DFT results

When a (100)-oriented surface of sodium tellurite (space group P2$_1$/c) (O-terminated, with Na$_2$TeO beneath, from the bulk band edges) is calculated with HSE06 hybrid DFT, the ionization potential is 5.31 eV.

When the tetragonal BeHgTe2 (101) surface (space group No. 122) (half a plane of Hg termination above Te) is calculated with r2SCAN+rVV10, the mean surface energy is 0.55 J/m², the filled surface states above valence top is 0.39 eV and the mean tensile surface stress averaged over directions is 0.0 N/m.

When nitrogen incorporated on the sulfur sublattice in chalcopyrite copper indium sulfide (space group I$\bar{4}$2d) (in the growth that favours it most) is calculated with r2SCAN with HSE06 band edges (remark: further charges may be stable), the formation energy with Fermi level at valence band top (charge -1) is 3.16 eV.

We ran r2SCAN with HSE06 band edges on a vacant magnesium site in MgBeSn$_2$P$_4$ (space group I$\bar{4}$) (remark: further charges may be stable) and found that its unpaired electrons (charge +2) is 0.00, its unpaired electrons (charge +1) is 1, its unpaired electrons (charge 0) is 0.00 and its unpaired electrons (charge -2) is 0.00.

When indium incorporated on the cadmium sublattice in CdBeTe$_2$ (space group I$\bar{4}$2d) is calculated with HSE06 hybrid DFT, the transition level above valence band (+1/0) is 1.82 eV, the transition level below conduction band (+1/0) is 0.91 eV, the transition level above valence band (0/-1) is 2.01 eV and the transition level below conduction band (0/-1) is 0.72 eV.

We ran r2SCAN+rVV10 with HSE06 band edges on fluorine incorporated on the sulfur sublattice in TlSbP$_2$S$_6$ (space group P2$_1$) (site 2a at 0.09 0.7 0.23) and found that its transition level above valence band (+1/-1) is 1.59 eV and its transition level below conduction band (+1/-1) is 1.04 eV.

When the (021) surface of SrNiRuO6 (space group C2) (ending in O over O and Ni, from the bulk band edges) is calculated with r2SCAN+U, the ionization potential is 5.99 eV.

We ran HSE06 hybrid DFT on Ga migration by the interstitial mechanism in SiO2 (space group P3221) (α-quartz, charge +1) and found that its migration barrier (along [0 0 1]) is 0.12 eV.

We ran r2SCAN+rVV10 on a self-trapped electron in Bi2O2(TeO3) (space group Aem2) and found that its trapping energy is 0.02 eV, its level below conduction band is 0.76 eV and its distortion energy is 0.74 eV.

When C and N on each other's sites in Sc6CN2 (space group C2/m) (charge: 0) is calculated with r2SCAN meta-GGA, the energy to exchange two nearby atoms is -0.08 eV.

We ran HSE06 hybrid DFT on aluminum incorporated on the lanthanum sublattice paired with a vacant oxygen site in hexagonal lanthana and found that its transition level above valence band (+2/+1) is 3.82 eV, its transition level below conduction band (+2/+1) is 1.48 eV, its transition level above valence band (+1/0) is 4.39 eV, its transition level below conduction band (+1/0) is 0.92 eV, its transition level above valence band (0/-1) is 4.77 eV and its transition level below conduction band (0/-1) is 0.53 eV.

We ran r2SCAN+rVV10 on C$_{16}$H$_{12}$N$_2$O$_8$ (space group P$\bar{1}$) and found that its energy of formation is -0.24 eV per atom.

We ran r2SCAN with HSE06 band edges on a vacant phosphorus site in Zn$_2$Ge$_2$AsP$_3$ (space group C2) (site 2b at 0 0.76 0.5, in the growth that favours it most) (remark: further charges may be stable) and found that its formation energy with Fermi level at valence band top (charge 0) is 1.68 eV and its formation energy with Fermi level at valence band top (charge -1) is 2.46 eV.

When a dilute As impurity in rocksalt erbium phosphide is calculated with r2SCAN meta-GGA (remark: it replaces P; with a chemical potential of -3.74 eV for the replaced atom), the heat of solution from its element is -3.56 eV.

We ran r2SCAN meta-GGA on a self-trapped hole polaron in silver orthosilicate (space group P4$_2$/n) (remark: no self-trapped carrier was found) and found that its trapping energy is 0.00 eV.

When a single O ↔ S site swap in Te$_2$SO$_7$ (space group Pmn2$_1$) (charge: 0) is calculated with r2SCAN+rVV10 (remark: ends as another defect, in which an exchanged atom lies far from the site that it was given), the energy to exchange two nearby atoms is 9.30 eV.